DFT results

Crystal	Symmetry	Functional	Result
Ca1 Cu1 Ge2 O6	C2/c	r2SCAN	electron mass (at 2° from [10−1]) 4.3 m_e; electron mass (along b) 7.3 m_e; electron mass (at 21° from the normal to the ab plane) 9.6 m_e
Ba3Bi2RuO9 (barium bismuth ruthenium oxide)	P-1	r2SCAN	mean spins with what they induce (Ru) 3 μB
Ag5ICl8	I-4m2	r²SCAN+rVV10	energy above hull 86 meV/atom; cohesive energy 2.50 eV/atom; density 4.42 g/cm³; formation energy with spin-orbit coupling -0.509 eV/atom
RbPt(SO4)2	P-1	HSE06	computed least direct gap 1.81 eV
WPd3 intermetallic	Pmmn	r2SCAN	reflectance (450 nm) 62 %; reflectance (550 nm) 61 %; reflectance (633 nm) 59 %; reflectance (650 nm) 59 %
BaSrAu3 intermetallic	Cmcm	r2SCAN	mean Bader basin volume (Ba) 26.8 Å³; mean Bader basin volume (Sr) 20.6 Å³; mean Bader basin volume (Au) 32.5 Å³
La6MgGa2 intermetallic	Immm	r2SCAN	formation energy -0.3 eV/atom
BaLa14Y	Amm2	r2SCAN	net magnetic moment 0.0 μB/atom
C16H16N2O4S	P21	HSE06	computed band gap 2.7 eV
Rb11O5I	C2/m	r²SCAN+rVV10	mean Bader charge (Rb) 0.75 e; mean Bader charge (O) -1.48 e; mean Bader charge (I) -0.81 e
Pd2Pt9In intermetallic	P4/mmm	r2SCAN	permittivity at 633 nm (ε1) -22; permittivity at 633 nm (ε2) 22
Sc4MgAg intermetallic	P4/mmm	r2SCAN	nearest neighbours (Sc–Ag) 2.96 Å; nearest neighbours (Sc–Mg) 3.18 Å
Sr3Zn4In2 intermetallic	C2/m	r2SCAN	width of hyperbolic range 0.00 eV; mean interband ε2 from 800 to 2500 nm 34
Ti3TaGa2N2 (titanium tantalum gallium nitride)	P3m1	r2SCAN	shear modulus 115 GPa; Young's modulus 286 GPa; Poisson ratio 0.24; density 7.80 g/cm³; hydrostatic bulk modulus 186 GPa; universal anisotropy index 0.09
NiCo5O12 (nickel cobalt oxide)	P-1	HSE06	computed band gap 2.1 eV
Na2BaPbBr6 (sodium barium lead bromide)	R3	HSE06	computed least direct gap 4.81 eV; computed band gap with spin-orbit coupling 3.97 eV; computed least direct gap with spin-orbit coupling 4.07 eV